First-principles data

When a bismuth dopant on a phosphorus site (Bi_P) in RbK2P (Fm-3m) (1 in 8) is calculated with PET-OMat-S (machine-learned potential), the substitution energy is -0.50 eV.

We ran HSEsol on Ti3AgTe6 (11-20) (R-3) (13.1 Å film) and found that its computed band gap is 0.00 eV.

We ran DFT-LDA on a neutral As-on-Ga antisite (site 5 of 5) in Ga8PAs7 (Pmm2) (32-atom cell, from the pure elements) (remark: doubtful: it includes the strain energy of another functional's geometry) and found that its formation energy is 2.10 eV.

When a neutral iridium antisite on the tantalum site (Ir_Ta) in TaIr5 (Cmmm) (36-atom cell) is calculated with DFT (PBEsol), the density of states within about 0.4 eV of the Fermi level is 0.774 states/eV per atom.

When Ti3W3Al2 (10-10) (R32) (10.2 Å film) is calculated with DFT (PBEsol), the work function is 4.06 eV.

We ran DFT-LDA on Mo2Ru3Ni (11-20) (P-6m2) (4.1 Å film) and found that its net magnetic moment is 0.00 μB per atom.

We ran hybrid DFT (HSE06) on Y6ZnSe5 (0 1 0) (C2/m) (6.1 Å film) and found that its density of states within about 0.2 eV of the Fermi level is 0.455 states/eV per atom.

When a gallium dopant on a cadmium site (Ga_Cd) (site 1 of 3) in Cd3Zn3Se2Te4 (P3m1) (1 in 12) is calculated with hybrid DFT (HSE06) (remark: doubtful: the k-mesh, or the interpolation on it, may be too coarse), the computed widest gap near the Fermi level is 0.945 eV.

We ran r²SCAN+rVV10 on a copper dopant on a silicon site (Cu_Si) in zincblende SiGe (1 in 27) (remark: doubtful) and found that its net spin moment of the cell is 0.249 μB and its largest spin moment on one atom is 0.029 μB.

When EuH2 (0 0 1) (Pnma) (3.5 Å film) is calculated with DFT (PBEsol), the net magnetic moment is 2.33 μB per atom.

We ran DFT (r2SCAN) on the (100) surface of Bi2Se2Te (Immm) (8.5 Å film) and found that its surface energy is 0.21 J/m².

When a neutral Pt-on-Y antisite in Y2Pt3AlSi4 (P-4m2) (30-atom cell, from the pure elements) is calculated with DFT (r2SCAN), the formation energy is 3.41 eV.

We ran r²SCAN+rVV10 on a cobalt dopant on a manganese site (Co_Mn) in Mn3Al10 (P63/mmc) (1 in 6) and found that its substitution energy is -0.33 eV.

We ran optPBE-vdW on CrPO5 (P4/n) (remark: doubtful) and found that its hole mass (harmonic mean over directions) is 4.841 m_e.

When Ga2BAs3 (1 0 0) (I-4m2) (3.8 Å film) is calculated with DFT (PBEsol), the surface energy is 0.60 J/m².

When a neutral vacant phosphorus site (Va_P) (site 2 of 4) in In3Al3P4As2 (P3m1) (36-atom cell) is calculated with DFT (PBEsol) (remark: doubtful), the net spin moment of the cell is 0.500 μB and the largest spin moment on one atom is 0.051 μB.

We ran rev-vdW-DF2 on Ca2Pt3PdGe4 (P-4m2) and found that its density of states within about 0.4 eV of the Fermi level is 0.476 states/eV per atom.

When an ultrathin sheet of LiScI4 (C2/m) (2 layers) is calculated with MS2, the ionization potential is 6.36 eV.

We ran hybrid DFT (HSE06) on Tl2ReCl2Br4 (1 1 0) (C2/m) (5.7 Å film) (remark: not the ground state) and found that its net magnetic moment is 0.33 μB per atom.

We ran HISS on a ruthenium dopant on a palladium site (Ru_Pd) in L12 PdCu3 (1 in 8) and found that its density of states within about 0.4 eV of the Fermi level is 0.254 states/eV per atom.

We ran DFT (r2SCAN) on La2Ni2O5 (1 0 1) (P42/m) (8.3 Å film) (remark: doubtful: the cell isn't fully relaxed) and found that its electron affinity is 3.49 eV.

We ran hybrid DFT (HSE06) on ScAl2Si2 (0001) (P-3m1) (12.3 Å film) and found that its work function is 4.11 eV.

When a germanium dopant on a silicon site (Ge_Si) (next to 2 Pd, 4 Pt and 2 Si) in PtPdSi2 (Pmc21) (6.25% Ge) is calculated with BLYP, the density of states within about 0.4 eV of the Fermi level is 0.264 states/eV per atom.

When Cd2ZnHgSe2Te2 (Cm) is calculated with MACE-MPA-0+D3(BJ) (machine-learned potential), the volume is 30.5 Å³ per atom.

We ran DFT (PBEsol) on TaTi2Nb12 (I4/m) and found that its elastic constant C33 is 251.3 GPa, its elastic constant C44 is 25.07 GPa, its highest zone-centre vibration of the computed cell is 198.8 cm⁻¹, its energy of mixing from TiNb4 and TaNb4 in the I4/m structure is 1.388 meV/atom, its Poisson's ratio (Hill average) is 0.408 and its longitudinal speed of sound in a polycrystal is 4.967 km/s.

When BaAu2Si (I41/amd) is calculated with SevenNet-0 (machine-learned potential), the elastic constant C11 is 73.73 GPa, the elastic constant C12 is 38.37 GPa, the elastic constant C13 is 61.20 GPa, the elastic constant C33 is 144.5 GPa and the elastic constant C44 is -7.12 GPa.

When a neutral vacant vanadium site (Va_V) in V2TaNbO8 (Immm) (36-atom cell) is calculated with hybrid DFT (HSE06), the density of states within about 0.4 eV of the Fermi level is 0.038 states/eV per atom, the spin polarisation near the Fermi level is 99.95 %, the net spin moment of the cell is 7 μB and the largest spin moment on one atom is 1.619 μB.

When Ta2Nb2CN (P3m1) is calculated with DFT (PBEsol), the density of states within about 0.2 eV of the Fermi level is 0.379 states/eV per atom, the shear modulus (Hill average) is 126.8 GPa, the Young's modulus (Hill average) is 327.3 GPa, the elastic constant C11 is 458.4 GPa, the elastic constant C12 is 152.6 GPa and the elastic constant C13 is 166.8 GPa.

When neutral interstitial tin (Sn_i) in Cs2SnZn2Te4 (P-1) (27-atom cell) is calculated with DFT (PBEsol), the largest shift of a host atom is 0.722 Å.

We ran DFT (PBEsol) on CaIrP (0 0 1) (P213) (6.1 Å film) and found that its work function is 3.66 eV.

When Sc8SnGe3N2 (Amm2) is calculated with PET-MAD-S 1.6 (machine-learned potential), the shear modulus (Hill average) is 61.12 GPa, the Young's modulus (Hill average) is 151.2 GPa, the highest zone-centre vibration of the computed cell is 586.1 cm⁻¹, the energy of mixing from Sc4Sn2N and Sc4Ge2N in the I4/mmm structure is 12.33 meV/atom, the Poisson's ratio (Hill average) is 0.237 and the longitudinal speed of sound in a polycrystal is 6.213 km/s.

When the (101) surface of CaSnS2 (P4/nmm) (7.6 Å film) is calculated with DFT (PBEsol), the surface energy is 0.64 J/m².